Simulation summary

LDA run on rhombohedral PbMgI4 (R-3m) (remark: doubtful: it includes the strain energy of another functional's geometry) finished: ΔH_f = -0.93 eV per atom
PBE run on monoclinic magnesium zirconate (C2/m) finished: ΔH_f = -2.97 eV per atom
PBE run on monoclinic Na5LiF6 (C2/m) finished: ΔH_f = -2.74 eV per atom
SevenNet-l3i5 (machine-learned potential) run on tetragonal GeSiS4 (I-4) finished: ΔH_f = -0.48 eV per atom
vdW-DF-cx run on Ti4CN2 (I4/mmm) (remark: doubtful: it includes the strain energy of another functional's geometry) finished: ΔH_f = -1.62 eV per atom
PET-OMAD-S (machine-learned potential) run on trigonal Cd5ZnSe6 (P-3m1) finished: ΔH_f = -0.45 eV per atom
PET-MAD-S 1.6 (machine-learned potential) run on V3PdCu3Zn (P4mm) finished: ΔH_f = -0.04 eV per atom
SevenNet-l3i5 (machine-learned potential) run on ZrSnS4 (P-4m2) finished: ΔH_f = -0.73 eV per atom
PBEsol run on monoclinic In2CuSn (P21/m) finished: ΔH_f = -0.01 eV per atom
SevenNet-0 (machine-learned potential) run on cubic K3ScI6 (Fm-3m) finished: ΔH_f = -1.47 eV per atom
vdW-DF run on tetragonal La2RuAlO6 (P4/mmm) (remark: doubtful: it includes the strain energy of another functional's geometry) finished: ΔH_f = -2.87 eV per atom
PBE run on orthorhombic Nb2Si2Ge3C (Fmm2) finished: ΔH_f = 0.27 eV per atom